{"compound": "Hf2Zn3Ga", "space_group": "Pmm2", "method": "HSE06 hybrid DFT", "remark": "doubtful: it includes the strain energy of another functional's geometry", "E_f [eV per atom]": -0.33}
{"compound": "SnGe9", "space_group": "Cm", "method": "HSE06 hybrid DFT", "E_f [eV per atom]": 0.02}
{"compound": "titanium rhodium arsenide TiRhAs", "space_group": "F-43m", "method": "DFT (PBEsol)", "E_f [eV per atom]": -0.91}
{"compound": "Sr₂Si₃Al₅", "space_group": "P-4m2", "method": "PET-MAD-S 1.6 (machine-learned potential)", "E_f [eV per atom]": -0.22}
{"compound": "strontium lead hafnium oxide SrPbHf₂O₆", "space_group": "Imm2", "method": "DFT-LDA", "remark": "doubtful: it includes the strain energy of another functional's geometry", "E_f [eV per atom]": -3.33}
{"compound": "Al-Tl-Bi compound AlTlBi₂", "space_group": "I-42d", "method": "PET-MAD-S 1.6 (machine-learned potential)", "E_f [eV per atom]": 0.09}
{"compound": "zinc gallium aluminum oxide Zn₃GaAlO₆", "space_group": "R3m", "method": "HSE06 hybrid DFT", "E_f [eV per atom]": -1.91}
{"compound": "Ti-Pt-Al compound TiPtAl", "space_group": "P6₃/mmc", "method": "RPA@r²SCAN", "E_f [eV per atom]": -0.94}